Calculated properties

1. GaAs, iron interstitial defect, charge +2, spin 2, about C3v symmetry, nucleus: As with 1 Fe at 2.48 Å and 4 Ga at 2.51 to 2.55 Å, 2.48 Å from the atom with the most spin, mean of 3 alike: HSE06 ⁷⁵As nuclear quadrupole coupling constant -28.0 MHz, nuclear quadrupole coupling asymmetry η 0.88, Voronoi atomic spin population ρ 0.085 electrons, s-orbital spin population in the atom's PAW sphere 0.002 electrons, integrated p spin density inside the atomic PAW sphere 0.043 electrons, atomic d spin population ρd (PAW sphere) 0.001 electrons